First-principles data

## Mn5S6 (P-31c)
OFR2 results
remark: not the ground state; doubtful
heat of formation: -0.68 eV/atom

## Cr3NbTi2N6 (P3m1)
PBEsol results
volume: 9.1 Å^3/atom

## Zn2LaBiO6 (R-3), +3.6% shear strain between [11-20] and [1-100]
N12 results
electron band mass: 0.52 m_0

## tetragonal Mn₂Al (I4/mmm)
HSE06 results
volume: 11.2 Å^3/atom

## tetragonal FeSiAl (I4mm)
WC results
remark: doubtful: it includes the strain energy of another functional's geometry
heat of formation: -0.39 eV/atom

## Zr2V2C3 (R3m)
r2SCAN results
theoretical density: 6.189 g cm⁻³
average nearest-neighbor distance ⟨d_NN⟩: 2.135 Å
a-axis lattice constant: 3.150 Å
unit cell dimension c: 30.00 Å
mean first-shell distance ⟨R⟩ for the Zr site: 2.308 Å

## rhombohedral NaUF₆ (R3̄)
PBEsol results
lowest zone-center optical phonon frequency (negative if imaginary): -62.09 cm⁻¹

## monoclinic Cu₂Ga₂SiGeSe₈ (C2)
SevenNet-0+D3(BJ) (machine-learned potential) results
bulk modulus: 41 GPa

## Cr5Al2CN2 (R-3m)
MACE-MPA-0 (machine-learned potential) results
remark: not the ground state
lowest zone-center optical phonon frequency (negative if imaginary): 71.51 cm⁻¹

## monoclinic NaNi₂In₂ (C2/m)
PBEsol results
⟨d⟩ from the Na site to its 6 NNs: 3.075 Å

## trigonal CSe₂ (P3̄m1)
PET-OMat-S (machine-learned potential) results
remark: doubtful: it includes the strain energy of another functional's geometry
heat of formation: 1.32 eV/atom

## ZrSn2S4Se2 (Cm), +2.4% uniaxial strain along [010], other dimensions held
rev-vdW-DF2 results
electron band mass: 0.51 m_0